Calculated properties

DFT-r2SCAN run on alpha-alumina (space group R-3c, rhombohedral), Hf-C pair (Hf_Al–C_O), charge state +1 finished: net atomic charge from Bader analysis for one O atom 3.6 Å from the center of the defect = -1.68 e, mean QTAIM charge q(O) of 2 atoms 3.7 Å from the centre of the defect = -1.67 e, net atomic charge from Bader analysis for one O atom 4.3 Å from the center of the defect = -1.67 e, net atomic charge from Bader analysis for one O atom 4.6 Å from the center of the defect = -1.67 e, net atomic charge from Bader analysis for one O atom 5.4 Å from the center of the defect = -1.67 e
r²SCAN on r²SCAN+rVV10 geometries run on α-cristobalite SiO2(101) surface with 4.9 single silanol groups per nm², O atom (in C4H10GaO3; bonded to H and O; donating an H bond to O) of the adsorbed product of the step O-GaEt2* + O3 → O-GaEt(CH2CH2-OOOH)* (earlier: GaEt3 binds at O-H and loses Et as C2H6), coverage = 0.61/nm2 (remark: the product may have lower forms; less sure, as electrons probably drifted into a level that the hole pulls down) finished: Bader atomic charge q(O) in the core-hole final state, hole charge counted = -0.38 e, adsorbate Bader electron gain in the core-hole state (overstates charge transfer) = 0.08
DFT-r2SCAN run on ordered Hf0.5Zr0.5O2 (space group Pc, monoclinic), W-Si pair (W_Hf–Si_Hf), ferroelectric orthorhombic phase with alternating (001) planes of Hf and Zr, q = +2 finished: net atomic charge from Bader analysis for one O atom 1.3 Å from the center of the defect = -1.23 e, net atomic charge from Bader analysis for one O atom 1.5 Å from the center of the defect = -1.13 e, net atomic charge from Bader analysis for one O atom 2.1 Å from the center of the defect = -1.48 e, q_Bader(O) for one atom 2.5 Å from the defect center (lower of 2 distinct values at this distance) = -1.51 e, Bader charge on a single O atom at 2.5 Å from the defect centre, the higher of 2 distinct values there = -1.25 e, q_Bader(O) for one atom 2.9 Å from the defect center (lower of 2 distinct values at this distance) = -1.50 e
DFT-r2SCAN run on monoclinic HfO2 (space group P21/c), C on O's site next to S on O's site, charge +2, on the O site with 3 Hf at 2.04 to 2.14 Å finished: net atomic charge from Bader analysis for one O atom 2.0 Å from the center of the defect = -1.19 e, net atomic charge from Bader analysis for one Hf atom 2.1 Å from the center of the defect = 2.39 e, net atomic charge from Bader analysis for one Hf atom 2.5 Å from the center of the defect = 2.60 e, net atomic charge from Bader analysis for one O atom 2.7 Å from the center of the defect = -1.33 e, net atomic charge from Bader analysis for one O atom 3.0 Å from the center of the defect = -1.35 e, mean QTAIM charge q(Hf) of 2 atoms 3.1 Å from the centre of the defect = 2.59 e
r²SCAN on r²SCAN+rVV10 geometries run on unpassivated diamond (100) 2×1 with symmetric dimers, O atom (in C5H7O2; bonded to 2 C) of reacted acetylacetone (enol) (split into C5H7O2 (on C) and H (on C)), coverage = 0.99/nm2 (remark: other products may be lower) finished: Bader atomic charge q(O) in the electronic ground state = -1.05 e, Bader atomic charge q(O) in the core-hole final state, hole charge counted = -0.63 e, adsorbate Bader electron gain in the core-hole state (overstates charge transfer) = 0.38
r²SCAN on r²SCAN+rVV10 geometries run on amorphous InGaZnO4 with 6.9 OH per nm², surface O atom (bonded to H and Ga, and to Zr of the adsorbate; donating an H bond to O; 1.4 Å below the adsorbate-free surface's top heavy atom) beside the adsorbed product of the step O-Zr(NMe2)3* + H2O → O-Zr(NMe2)2(OH)* + HNMe2 (earlier: Zr(NMe2)4 binds at O-H and loses NMe2 as HNMe2), coverage 0.86 per nm² (remark: one small patch, and a learned potential made the glass; the surface is metastable, as it has a lower form; the product may have lower forms) finished: Bader atomic charge q(O) in the electronic ground state = -1.36 e, Bader atomic charge q(O) in the core-hole final state, hole charge counted = -0.87 e
DFT-r2SCAN run on β-gallium oxide, substitutional Re on the Ga site, charge +4, on the Ga site with 4 O at 1.84 to 1.87 Å, atom: O with 1 Re at 1.74 Å, 1.7 Å from the defect finished: ground-state q_Bader(O) = -0.91 e, Δq_Bader(O) relative to the pristine bulk = 0.40 e
r²SCAN on r²SCAN+rVV10 geometries run on hydroxylated hexagonal La2O3(0001) (10.0 OH/nm²), O atom (in CHO2; bonded to C; accepting an H bond from O) of reacted HCOOH (split into CHO2 (on La) and H (on O)), coverage = 0.83/nm2 (remark: one of several forms of this termination; the surface is metastable, as it has a lower form; other products may be lower) finished: Bader atomic charge q(O) in the electronic ground state = -1.24 e
r²SCAN on r²SCAN+rVV10 geometries run on clean (10-10) surface of β-Si3N4, O atom (bonded to C, and to Si of the surface) of intact adsorbed acetic acid, coverage = 0.76/nm2 (remark: at best metastable, as a reacted form is lower; a bond of the surface opens) finished: Bader atomic charge q(O) in the electronic ground state = -1.34 e, Bader atomic charge q(O) in the core-hole final state, hole charge counted = -0.78 e, adsorbate Bader electron gain in the core-hole state (overstates charge transfer) = 0.26
r²SCAN on r²SCAN+rVV10 geometries run on uncovered (110) face of tungsten, O atom (bonded to H and O, and to W of the surface) of intact adsorbed H2O2, coverage = 0.88/nm2 (remark: at best metastable, as a reacted form is lower) finished: Bader atomic charge q(O) in the electronic ground state = -0.77 e, Bader atomic charge q(O) in the core-hole final state, hole charge counted = -0.66 e, adsorbate Bader electron gain in the core-hole state (overstates charge transfer) = 0.83
DFT-r2SCAN run on zircon-type hafnium silicate, Y-P pair (Y_Hf–P_Si), charge state -2 finished: net atomic charge from Bader analysis for one O atom 0.5 Å from the center of the defect = -1.48 e, net atomic charge from Bader analysis for one O atom 2.2 Å from the center of the defect = -1.47 e, net atomic charge from Bader analysis for one O atom 2.4 Å from the center of the defect = -1.45 e, q_Bader(O) for one atom 2.7 Å from the defect center (lower of 2 distinct values at this distance) = -1.51 e, Bader charge on a single O atom at 2.7 Å from the defect centre, the higher of 2 distinct values there = -1.20 e, q_Bader(O) at 3.0 Å from the defect centre (mean of 2 atoms, lower-valued of 2 distinct sets there) = -1.50 e
DFT-r2SCAN run on C-type yttrium oxide, substitutional Zr on the Y site, q = -1, 6-fold coordinated Y site, host Y–O bond lengths 2.25–2.33 Å finished: net atomic charge from Bader analysis for one O atom 5.4 Å from the center of the defect = -1.47 e
r²SCAN on r²SCAN+rVV10 geometries run on hydroxylated anatase TiO2(001) surface (4.7 terminal OH/nm²), surface O atom (bonded to H and 2 Ti; 0.8 Å below the adsorbate-free surface's top heavy atom) beside intact adsorbed BuPO3H2, coverage = 0.78/nm2 (remark: the real surface's full reconstruction is left out) finished: Bader atomic charge q(O) in the electronic ground state = -1.26 e, Bader atomic charge q(O) in the core-hole final state, hole charge counted = -0.81 e
DFT-r2SCAN run on monoclinic zirconia, vacancy-La pair (Vac_O–La_Zr), q = -1, 3-fold coordinated O site, host O–Zr bond lengths 2.05–2.16 Å (remark: the vacancy's electrons may be shared out unevenly) finished: mean QTAIM charge q(O) of 2 atoms 3.1 Å from the centre of the defect = -1.33 e, mean QTAIM charge q(O) of 3 atoms 3.3 Å from the centre of the defect = -1.36 e, net atomic charge from Bader analysis for one O atom 3.4 Å from the center of the defect = -1.38 e, net atomic charge from Bader analysis for one O atom 3.9 Å from the center of the defect = -1.37 e, net atomic charge from Bader analysis for one Zr atom 4.0 Å from the center of the defect = 2.65 e, net atomic charge from Bader analysis for one O atom 4.9 Å from the center of the defect = -1.30 e
r²SCAN on r²SCAN+rVV10 geometries run on uncovered (111) face of aluminum, O atom (in CO; bonded to C) of reacted CO2 (split into O (on Al) and CO (on Al)), coverage = 0.91/nm2 (remark: other products may be lower) finished: Bader atomic charge q(O) in the electronic ground state = -1.13 e, Bader atomic charge q(O) in the core-hole final state, hole charge counted = -0.75 e, adsorbate Bader electron gain in the core-hole state (overstates charge transfer) = 1.11
DFT-r2SCAN run on rhombohedral perovskite lanthanum aluminate, H-H pair (H_i–H_i), charge +2, atom: O with 1 H at 0.98 Å, 2 Al at 1.96 to 2.03 Å and 4 La at 2.59 to 3.03 Å, 1.0 Å from the defect finished: ground-state q_Bader(O) = -1.49 e, Δq_Bader(O) relative to the pristine bulk = 0.06 e
r²SCAN on r²SCAN+rVV10 geometries run on clean C54 TiSi2(001) surface, O atom (in C3CoO3; bonded to C, and to Ti of the surface; O-C 1.23 Å, O-surface Ti 2.11 Å) of reacted Co(CO)3(NO) (split into C3CoO3 (on Si and Ti), N (on Si and Ti) and O (on Si and Ti)), coverage = 0.64/nm2 (remark: the thin slab distorts; the surface is metastable, as it has a lower form; other products may be lower) finished: Bader atomic charge q(O) in the electronic ground state = -1.19 e, Bader atomic charge q(O) in the core-hole final state, hole charge counted = -0.78 e, adsorbate Bader electron gain in the core-hole state (overstates charge transfer) = 0.87